Compound	Space group	System	Functional	Remark	Result
Eu2BiSb2	Immm	-	DFT (PBEsol)	-	spin polarisation near the Fermi level 80.99 %; shear modulus (Hill average) 27.44 GPa; Young's modulus (Hill average) 69.12 GPa; largest spin moment on one atom 6.781 μB; Poisson's ratio (Hill average) 0.260; longitudinal speed of sound in a polycrystal 3.166 km/s
FeIr7	Fm-3m	-	DFT-LDA	not the ground state	spin polarisation near the Fermi level 18.08 %; largest spin moment on one atom 2.078 μB
VFeSb	P6_3/mmc	+1.5% axial strain in the [1-100] direction	HSE06 hybrid DFT	doubtful	spin polarisation near the Fermi level -15.01 %; largest spin moment on one atom 2.513 μB
Y2Mn2CoCuGe4	C222	-	r2SCAN meta-GGA	doubtful	spin polarisation near the Fermi level -2.31 %